Q: What does r²SCAN+U and HSE06 give for Cr1 La2 Mg1 O6 (C2/m, monoclinic)?
A: The highest polar LO phonon frequency is 740 1/cm.

Q: What does r²SCAN and r²SCAN+rVV10 give for GaAlCl4 (Pnna)?
A: The highest polar LO phonon frequency is 530 1/cm.

Task: estimate the r2SCAN result for Cs3 H5 Mg1 (I4/mcm, tetragonal).
Answer: highest polar LO phonon frequency 1266 1/cm

Q: What does r²SCAN and r²SCAN+rVV10 give for In1 S1 Te1 Y1 (R3m, rhombohedral)?
A: The highest polar LO phonon frequency is 283 1/cm.

Q: What does r²SCAN+U and HSE06 give for RbK2Mn2F7 (I4/mmm)?
A: The highest polar LO phonon frequency is 478 1/cm.

Q: What does r2SCAN give for K2PdC2 (P-3m1)?
A: The highest polar LO phonon frequency is 515 1/cm.

Task: estimate the r²SCAN and r²SCAN+rVV10 result for CdSe (P42/mnm) (remark: has imaginary modes).
Answer: highest polar LO phonon frequency 221 1/cm
When CdSe (phase not stated) is measured, the zone-centre LO phonon is 222 cm⁻¹ (single crystal, 77 K, bulk crystal, photoluminescence phonon replicas).

Task: estimate the r2SCAN result for orthorhombic indium(III) molybdate (remark: has imaginary modes).
Answer: highest polar LO phonon frequency 1009 1/cm